{"compound": "niobium disilicide (NbSi2)", "space_group": "P6222", "system": "randomly placed Si atoms on Nb sites, 5.8 per 100 lattice sites, or 17% of the Nb sites", "method": "GGA-PBEsol", "remark": "many defects may have changed form on relaxing", "closest Nb···Nb contact [Å]": 3.16, "minimum Nb–Si nearest-neighbor distance [Å]": 2.52, "closest Si···Si contact [Å]": 2.34}